Calculated properties

According to rev-vdW-DF2, IrO* + * → Ir* + O* on Ir(211), with * a surface site (remark: this method missed its lab check; the barrier may be too low, as DFT didn't follow the whole path) has an intrinsic activation energy of the surface step, from the adsorbed reactant of 1.12 eV. At the optB88-vdW//r²SCAN+rVV10 level, the reaction RuO4 → RuO3* + O* at a full inhibitor layer of butylamine (bound by BuNH2 → C4H10N* + ½ H2; 6.1 per nm²), less one molecule per cell, on bare Cu(111) (1.48 nm² cell) (remark: not checked against measurements; from a constrained structure, not a true saddle) shows an apparent activation energy relative to the separated reactants of -2.12 eV, an activation energy from the adsorbed state of 0.75 eV and an increase in TS energy caused by the inhibitor, relative to the uninhibited surface, each at its best site of -0.22 eV. According to r²SCAN+rVV10, a freestanding (110)-oriented monoclinic Hf0.5Zr0.5O2 (P21/c) thin film with a thickness of 8 cation layers (Hf and Zr ordered in alternating planes, 3 × (O → 2 F) per face per 38 Å² surface cell) (remark: not checked against measurements) has a mean bond length of F bound to 1 cation (at the face with the lower vacuum level) of 1.88 Å, a mean Bader charge of F bound to 1 cation (at the face with the lower vacuum level) of -0.65 e, a mean d(M–F_2c) on the lower-E_vac face of 2.17 Å, an average Bader charge QB of fluorine with 2 neighbouring cations at the face where the vacuum level is lower of -0.76 e, a mean d(M–O_3c) on the lower-E_vac face of 2.08 Å and an average Bader charge QB of oxygen with 3 neighbouring cations at the face where the vacuum level is lower of -1.27 e. According to transition-state theory with Eckart tunneling on ωB97M-V//ωB97X-D3(BJ), H + WOF4 → HF + WOF3 (abstraction, gas phase) (remark: not checked against measurements; strong spin-orbit coupling is left out) has a log₁₀ of the second-order rate constant (cm³ molecule⁻¹ s⁻¹) in the infinite-pressure limit at 100 °C of -18.9, a log₁₀ of the second-order rate constant (cm³ molecule⁻¹ s⁻¹) in the infinite-pressure limit at 200 °C of -17.6, a log₁₀ of the second-order rate constant (cm³ molecule⁻¹ s⁻¹) in the infinite-pressure limit at 300 °C of -16.5 and a log₁₀ of the second-order rate constant (cm³ molecule⁻¹ s⁻¹) in the infinite-pressure limit at 400 °C of -15.6. At the r²SCAN+rVV10 level, the reaction [C2H3O2]* + MoF6 → F* + [C2H3O2]MoF5 at a full inhibitor layer of acetic acid (bound by AcOH + OH* → C2H3O2* + H2O; 3.4 per nm²), less one molecule per cell, on amorphous SiO2 with 4.1 OH per nm² (1.45 nm² cell) (remark: not checked against measurements; one patch of a glass that a learned potential made; the slab has a lower form) shows an E(adsorbed products) − E(separated reactants) of -1.14 eV and a net reaction energy with reactants and products at infinite separation of -0.19 eV. According to r²SCAN, Li_Mo in Mo [Im-3m] has a QTAIM atomic charge q(Li) of 0.83 e, a Li site moment, m(Li) of 0.0 μ_B, a relaxation volume of -3.0 Å³ and a closest Li-Mo contact of 2.75 Å. At the ωB97M-V//r²SCAN+rVV10 with a CCSD(T) cluster correction level, the reaction SiCl2(g) + Cl* → SiCl3* (insertion in a surface bond) at a surface Si atom on Cl-covered Si(001)-2×1, strained by +3.0% in its plane (2.51 nm² cell) (remark: not checked against measurements) shows an activation barrier relative to the adsorbed state of 0.48 eV, a TS energy vs. separated reactants of 0.20 eV, an Ea,rev of 2.00 eV and an overall energy barrier (largest rise from any state to a later one) of 0.48 eV. At the r²SCAN+rVV10 level, SiMeCl3 adsorbed on TiN(111), with a full layer of NH in the places of the next N (coverage 1.08 per nm², intact) (remark: an idealized termination) shows a min. nonbonded d(H···H), adsorbate-surface of 2.10 Å, a largest adsorption-induced change in Si-Cl bond length of 0.006 Å, a largest adsorption-induced change in Si-C bond length of -0.005 Å and a largest adsorption-induced change in C-H bond length of 0.003 Å. According to r²SCAN+rVV10//rev-vdW-DF2, the elementary step CHOH* → COH* + H* over the silicon-terminated (021) facet of C49-phase TiSi2 (axis convention a < c < b) (remark: the same calculation in rev-vdW-DF2 missed its lab check) has an intrinsic activation energy of the surface step, from the adsorbed reactant of 0.93 eV. At the one-shot HSE06 on r²SCAN+rVV10 orbitals and geometries level, a freestanding (110)-oriented monoclinic HfO2 (P21/c) thin film with a thickness of 8 cation layers (after adsorption of 2 H2O per 38 Å² on each of the two surfaces) (remark: not checked against measurements; sensitive to the arrangement of H; the k-mesh can miss a band edge) shows an ionisation energy I (mean of top and bottom faces) of 6.51 eV, an Eea averaged over the two sides of 0.74 eV and a calculated electronic band gap (counting any surface states) of 5.8 eV. According to rev-vdW-DF2, the reaction CCHC* → CHC* + C* on Ru(10-15) (remark: this method missed its lab check) has an intrinsic activation energy of the surface step, from the adsorbed reactant of 0.79 eV. According to scalar-relativistic PBE0, a single gas-phase pair of neutral Ga and Y atoms (zero of energy at infinitely separated atoms, lowest electronic state obtained) (remark: not checked against measurements) has a V(r = 1.3 Å) of 40.60 eV, a V(r = 1.4 Å) of 27.14 eV, a V(r = 1.5 Å) of 18.20 eV, a V(r = 1.6 Å) of 12.21 eV, a V(r = 1.8 Å) of 5.377 eV and a V(r = 2 Å) of 1.887 eV.